Simulation summary

| formula | case | functional | remark | barrier to permeation (highest point of the easiest path through the glass, relative to the free gas) [eV] | barrier to diffusion (highest point of the easiest path through the glass, relative to the lowest site) [eV] |
|---|---|---|---|---|---|
| amorphous phase of MgAl2O4 | one He atom, at one cell's bottleneck, in a ring of 3 Al, 1 Mg and 4 O atoms, centred 1.79 Å from the nearest atom of the undisturbed glass, closest contact He to Al 1.87 Å | PBE0-D3(BJ) on r2SCAN+rVV10 geometries | not checked against measurements; a learned potential made the glass | 1.68 | 1.65 |